Calculated properties

NiPt intermetallic (space group No. 26), Cu_{Ni} defect (next to 6 Ni and 6 Pt), 1 out of 12 / HSE06 hybrid DFT / electronic density of states near the Fermi level (within about 0.4 eV) 0.319 states/eV per atom / spin polarization near E_F -24.89 % / cell spin magnetic moment 16.17 μ_B / maximum local spin moment 1.352 μ_B
delta-Pd2Al3 (space group P-3m1), Cu substituting for Al (11-fold site), 11.1% Cu / r2SCAN meta-GGA / electronic density of states near the Fermi level (within about 0.4 eV) 0.295 states/eV per atom
palladium silver phosphide (Pd5AgP) (space group No. 123) / r2SCAN meta-GGA / electronic density of states near the Fermi level (within about 0.4 eV) 0.472 states/eV per atom
Ca3CuN2O (space group P4/mmm) / DFT-LDA / electronic density of states near the Fermi level (within about 0.4 eV) 0.441 states/eV per atom
YZn6Ga2 intermetallic (space group No. 123) / HISS / electronic density of states near the Fermi level (within about 0.4 eV) 0.183 states/eV per atom
MoPt9In2 intermetallic (space group No. 123), Zn_{Pt} defect (site 3 of 4), 1 out of 18 / r²SCAN+SOC / electronic density of states near the Fermi level (within about 0.4 eV) 0.545 states/eV per atom
V3W intermetallic (space group No. 123), neutral Va_{W} defect, 32-atom host supercell / r²SCAN+SOC / electronic density of states near the Fermi level (within about 0.4 eV) 1.285 states/eV per atom
Hf2Ta3NbC6 (space group P-1) / r2SCAN meta-GGA / electronic density of states near the Fermi level (within about 0.4 eV) 0.273 states/eV per atom